Simulation summary

Task: estimate the GGA-PBE result for HfIr<sub>3</sub>Rh<sub>3</sub>As<sub>4</sub> (Amm2, orthorhombic) ((100) plane strained biaxially by +2%, remaining dimensions unchanged) (remark: doubtful).
Answer: maximum distance from Ir to its first-shell neighbors 2.985 Å

Q: What does PBE+D3(BJ) give for Hf<sub>2</sub>ZrS<sub>6</sub> (P-3m1, trigonal) (biaxially strained by -0.75% in the (0001) plane)?
A: The a-axis length is 3.583 Å, the c-axis lattice parameter is 17.27 Å, the density is 5.538 g/cm³, the ⟨d<sub>NN</sub>⟩ is 2.537 Å, the shortest Hf–X distance (X in the first shell) is 2.533 Å and the maximum distance from Hf to its first-shell neighbors is 2.533 Å.

Task: estimate the PET-OMat-S (machine-learned potential) result for Mg3SeTe2 (P-3m1) (remark: without LO-TO splitting).
Answer: highest phonon wavenumber at q = 0 (without LO–TO splitting) 281 cm-1

Task: estimate the PET-MAD-S 1.6 (machine-learned potential) result for MgCu5S3Se3 (P3m1).
Answer: bulk modulus B 76 GPa